DFT results

According to r2SCAN+D3(BJ), Li2H6SO3 [Amm2] (remark: doubtful: the cell and its end members may not have kept one structure) has a mixing energy relative to LiH₃O₂ and LiH₃S₂ in the C2/m structure of 9.101 meV atom⁻¹.

At the r2SCAN+D3(BJ) level, LiH₃SO [C2/m, #12] (remark: doubtful: the cell and its end members may not have kept one structure) shows a mixing energy relative to LiH₃O₂ and LiH₃S₂ in the C2/m structure of 77.75 meV atom⁻¹.